amorphous ternary oxide containing indium and zinc in a mole ratio of 5 to 1, In atom (bonded to 5 O and 1 H; to 5 O without the defect; 2.00 Å from the defect) at an O vacancy holding two H (charge 0; as two H on metals; the missing O was bonded to 3 In; nearest metals In at 2.0 Å, In at 2.3 Å, In at 2.5 Å, Zn at 2.9 Å and In at 3.4 Å) | HSE06 on r2SCAN geometries (remark: such values missed their lab check, which had only other elements; a learned potential made the glass; the sign means little, as η is near 1) | quadrupole coupling C_Q of ¹¹⁵In: 44 MHz
amorphous ternary oxide containing indium and gallium in a mole ratio of 2 to 1, In atom (bonded to 5 O at 2.07 to 2.22 Å), melt-quench model no. 3, without defects | r²SCAN (remark: such values missed their lab check, which had only other elements; a learned potential made the glass) | quadrupole coupling C_Q of ¹¹⁵In: -161 MHz | field-gradient asymmetry η: 0.36